Computed values

A (100)-oriented surface of BaSrZr2O6 [I-42m] (8.7 Å thick) was studied in TPSS (remark: doubtful: it includes the strain energy of another functional's geometry), where its surface energy γ equals 1.14 J/m².
A (100)-oriented surface of Au2InSn [Pmmn] (4.2 Å thick) was studied in hybrid DFT (HSE06) (remark: doubtful: it includes the strain energy of another functional's geometry), where its surface energy γ equals 0.62 J/m².
Within hybrid DFT (HSE06), a (110)-oriented surface of NbRhAu [I4mm] (11.9 Å thick) (remark: doubtful: it includes the strain energy of another functional's geometry) is found to have a surface energy γ of 1.64 J/m².
Within optB88-vdW, a (100)-oriented surface of Pb3CdS4 [Imm2] (8.1 Å thick) is found to have a surface energy γ of 0.36 J/m².
Within r²SCAN+SOC, the (100) surface of TiCuSb [I4/mmm] (11.6 Å film) (remark: doubtful: it includes the strain energy of another functional's geometry) is found to have a surface energy γ of 1.23 J/m².
A (110)-oriented surface of BNbO4 [F-43m] (13.4 Å thick) was studied in hybrid DFT (HSE06), where its surface energy γ equals 1.83 J/m².
Within DFT-PBEsol, a (11-20)-oriented surface of Co2AgCu [R3m] (3.9 Å thick) is found to have a surface energy γ of 1.87 J/m².
The (110) surface of GaAlNAs [P2221] (7.1 Å film) was studied in DFT-PBEsol, where its surface energy γ equals 0.38 J/m².
Within DFT (r2SCAN), a (010)-oriented surface of ordered Ba0.5Ca1.5Ge [Pmc2_1] (9.0 Å thick) is found to have a surface energy γ of 0.67 J/m².
A (11-20)-oriented surface of Mg7In2 [P-31m] (11.0 Å thick) was studied in DFT (r2SCAN), where its surface energy γ equals 0.69 J/m².
Within DFT (r2SCAN), the (10-10) surface of kotulskite (PdTe) [P63/mmc] (14.4 Å film) is found to have a surface energy γ of 0.46 J/m².
The (101) surface of Pd3ZnIn2 [P4/mmm] (9.0 Å film) was studied in DFT-PBEsol, where its surface energy γ equals 1.46 J/m².
Within PET-MAD-S 1.6 (machine-learned potential), a (001)-oriented surface of BaPt4Al4 [I4/m] (9.2 Å thick) is found to have a surface energy γ of 1.24 J/m².
Within r²SCAN+rVV10, the (110) surface of Ta2WC3 [I4/mmm] (8.8 Å film) is found to have a surface energy γ of 1.85 J/m².
A (001)-oriented surface of RbFeS2 [C2/c] (4.8 Å thick) was studied in DFT (LDA) (remark: doubtful: it includes the strain energy of another functional's geometry), where its surface energy γ equals 0.75 J/m².
Within DFT-PBEsol, a (11-20)-oriented surface of Co2PdNi4 [R-3m] (5.0 Å thick) is found to have a surface energy γ of 2.43 J/m².